Simulation summary

CH3CH2I* dissociation to CH2CH2I* + H* on I/Ru(0001) with 4.9 I atoms/nm² (cell cross-section 1.02 nm^2) was studied in rev-vdW-DF2 (remark: this method missed its lab check on clean surfaces' barriers; an adsorbed state may be short-lived), where its Ea,rev (from separately adsorbed products) equals 0.57 eV.